DFT results

MnCuZnAl intermetallic in P4mm
functional: PET-OMat-S (machine-learned potential)
heat of formation: -0.16 eV/atom

TaTi2C2Si in P3m1
functional: MACE-MPA-0 (machine-learned potential)
lowest optical-branch frequency at the BZ center (negative for an imaginary mode): 63.70 cm-1

ScBN2 in Pmm2
functional: rev-vdW-DF2
atomic volume: 10.9 Å³/atom

HfTiSe2Te2, sheet
functional: PBEsol
vacuum work function: 5.03 eV